Computed values

At the r2SCAN on HSE06 geometries level, a defect pair of substitutional selenium and substitutional germanium in elemental silicon-I (charge +1, spin 1/2, about C3v symmetry, nucleus: Si with 4 Si at 2.35 to 2.36 Å, 9.96 Å from the atom with the most spin, mean of 3 alike) (remark: probably depends on the cell's size; the isotropic part lacks core polarization) shows an isotropic ²⁹Si hyperfine parameter A_iso of -12.8 MHz and an A_dip(²⁹Si) (A∥ = A_iso + 2A_dip) of -0.41 MHz. At the DD-PBE0 on HSE06 geometries level, a gallium dopant on a silicon site in zincblende carborundum (3C polytype, charge 0, spin 1/2, about C3v symmetry, nucleus: Si with 4 C at 1.86 to 1.90 Å, 1.86 Å from the atom with the most spin, mean of 3 alike) (remark: the isotropic part lacks core polarization) shows an isotropic ²⁹Si hyperfine parameter A_iso of 17.7 MHz and an A_dip(²⁹Si) (A∥ = A_iso + 2A_dip) of -0.75 MHz. At the r2SCAN on HSE06 geometries level, S on O's site next to Zr on Si's site in α-quartz SiO2 (space group P3221) (charge +1, spin 1/2, about C1 symmetry, nucleus: Si with 3 O at 1.60 Å and 1 S at 2.13 Å, 2.13 Å from the atom with the most spin) (remark: the isotropic part lacks core polarization) shows an isotropic ²⁹Si hyperfine parameter A_iso of 28.5 MHz and an A_dip(²⁹Si) (A∥ = A_iso + 2A_dip) of 0.66 MHz. According to PBEsol on HSE06 geometries, a defect pair of a titanium dopant on a silicon site and silicon on the nitrogen site in beta-trisilicon tetranitride (charge +2, spin 3/2, on the N site with 3 Si at a mean 1.74 Å, about Cs symmetry, nucleus: Si with 4 N at 1.72 to 1.79 Å, 3.5 Å from the atom with the most spin, mean of 2 alike) (remark: the ground state is unsure; the isotropic part lacks core polarization) has an isotropic ²⁹Si hyperfine parameter A_iso of -6.74 MHz and an A_dip(²⁹Si) (A∥ = A_iso + 2A_dip) of -0.49 MHz.